DFT results

monoclinic In2Au5 (C2/c); r²SCAN; EFG Vzz (In): 4.82 ×10²¹ V/m²; EFG asymmetry (In): 0.88; size of the In NMR quadrupolar coupling CQ: 90.0 MHz; frequency of the uppermost In NQR line: 14.0 MHz
InTeSe (P21/c); r2SCAN+rVV10; EFG Vzz (In): -8.90 ×10²¹ V/m²; EFG asymmetry (In): 0.70; size of the In NMR quadrupolar coupling CQ: 166 MHz; frequency of the uppermost In NQR line: 26.6 MHz; EFG Vzz (Te): -34.9 ×10²¹ V/m²; EFG asymmetry (Te): 0.11
hexagonal Al3PtY10 (P63/mmc); r²SCAN; EFG Vzz (Al): -1.46 ×10²¹ V/m²; EFG asymmetry (Al): 0.79; size of the Al NMR quadrupolar coupling CQ: 5.19 MHz; frequency of the uppermost Al NQR line: 1.42 MHz
CdUO4 (R-3m); r²SCAN; EFG Vzz (Cd): -1.17 ×10²¹ V/m²; EFG asymmetry (Cd): 0.00; EFG Vzz (U): 23.7 ×10²¹ V/m²; EFG asymmetry (U): 0.00
hexagonal SnPtSc (P-62c); r²SCAN; EFG Vzz (Sc): -2.29 ×10²¹ V/m²; EFG asymmetry (Sc): 0.57; size of the Sc NMR quadrupolar coupling CQ: 12.2 MHz; frequency of the uppermost Sc NQR line: 2.52 MHz; EFG Vzz (Sn): -10.1 ×10²¹ V/m²; EFG asymmetry (Sn): 0.78
LaAgTe2 (P2/m); r2SCAN+rVV10; EFG Vzz (Ag): 1.35 ×10²¹ V/m²; EFG asymmetry (Ag): 0.21
monoclinic ZnLi3NaTeO6 (C2); r²SCAN; EFG Vzz (Na): 0.36 ×10²¹ V/m²; EFG asymmetry (Na): 0.85; size of the Na NMR quadrupolar coupling CQ: 0.893 MHz; frequency of the uppermost Na NQR line: 0.497 MHz; EFG Vzz (Zn): 3.10 ×10²¹ V/m²; EFG asymmetry (Zn): 0.88
ZrTaSn (I4/mmm); r²SCAN; EFG Vzz (Zr): -6.74 ×10²¹ V/m²; EFG asymmetry (Zr): 0.00; size of the Zr NMR quadrupolar coupling CQ: 28.7 MHz; frequency of the uppermost Zr NQR line: 8.61 MHz; EFG Vzz (Ta): -13.2 ×10²¹ V/m²; EFG asymmetry (Ta): 0.07
Cu6MgOF11 (P1); r2SCAN+U; EFG Vzz (Mg): 0.79 ×10²¹ V/m²; EFG asymmetry (Mg): 0.56; size of the Mg NMR quadrupolar coupling CQ: 3.78 MHz; frequency of the uppermost Mg NQR line: 1.08 MHz; EFG Vzz (O): -1.99 ×10²¹ V/m²; EFG asymmetry (O): 1
KFeZrS3 (Cmcm); r²SCAN; EFG Vzz (K): -0.99 ×10²¹ V/m²; EFG asymmetry (K): 0.70; size of the K NMR quadrupolar coupling CQ: 1.45 MHz; frequency of the uppermost K NQR line: 0.780 MHz; EFG Vzz (Fe): 3.71 ×10²¹ V/m²; EFG asymmetry (Fe): 0.21
Mg4MnPt15 (P4/mmm); r²SCAN; EFG Vzz (Mn): -0.35 ×10²¹ V/m²; EFG asymmetry (Mn): 0.00; size of the Mn NMR quadrupolar coupling CQ: 2.80 MHz; frequency of the uppermost Mn NQR line: 0.840 MHz
monoclinic RuAgSbO6 (C2/c); r²SCAN; EFG Vzz (Sb): 5.40 ×10²¹ V/m²; EFG asymmetry (Sb): 0.31; size of the Sb NMR quadrupolar coupling CQ: 70.9 MHz; frequency of the uppermost Sb NQR line: 20.9 MHz
Hf4MnCu (P4/mmm); r²SCAN; EFG Vzz (Mn): -0.58 ×10²¹ V/m²; EFG asymmetry (Mn): 0.00; size of the Mn NMR quadrupolar coupling CQ: 4.63 MHz; frequency of the uppermost Mn NQR line: 1.39 MHz; EFG Vzz (Cu): -3.70 ×10²¹ V/m²; EFG asymmetry (Cu): 0.00
triclinic Sn2InTlCl8 (P-1); r2SCAN+rVV10; EFG Vzz (Tl): -10.3 ×10²¹ V/m²; EFG asymmetry (Tl): 0.24; EFG Vzz (In): 8.66 ×10²¹ V/m²; EFG asymmetry (In): 0.39; size of the In NMR quadrupolar coupling CQ: 162 MHz; frequency of the uppermost In NQR line: 26.6 MHz
rhombohedral PaHSeCl (R3m); r2SCAN+rVV10; EFG Vzz (H): -0.50 ×10²¹ V/m²; EFG asymmetry (H): 0.00; size of the H NMR quadrupolar coupling CQ: 0.035 MHz; frequency of the uppermost H NQR line: 0.026 MHz; EFG Vzz (Se): 2.01 ×10²¹ V/m²; EFG asymmetry (Se): 0.00
cubic La4Ge3 (I-43d); r²SCAN; EFG Vzz (La): -5.72 ×10²¹ V/m²; EFG asymmetry (La): 0.00; size of the La NMR quadrupolar coupling CQ: 28.5 MHz; frequency of the uppermost La NQR line: 6.11 MHz; EFG Vzz (Ge): 4.49 ×10²¹ V/m²; EFG asymmetry (Ge): 0.00